Computed values

Crystal & Space group & Method & Fe 3d orbital occupancy per atom & Centre of gravity of the occupied Fe 3d states with respect to the Fermi energy [eV] & Co 3d orbital occupancy per atom & Centre of gravity of the occupied Co 3d states with respect to the Fermi energy [eV] \\
\hline
CoFe3 & P4/nmm & r2SCAN meta-GGA & 6.7 & -2.67 & 7.8 & -2.69 \\